Simulation summary

Crystal, Space group, Case, Theory, Remark, "∂E^f/∂ε_biax, (001) plane, tensile ε > 0, q = +1, E_F = VBM [meV/%]", "Strain coefficient of the formation energy for uniaxial stress along [100], tension positive, charge state q = +1, E_F = VBM [meV/%]"
monoclinic HfO2, P21/c, "Ti on Hf's site next to interstitial O, in its lowest form at each charge", HSE06 hybrid DFT, the supercell may bias an open shell's anisotropy; not checked against measurements, 73, 10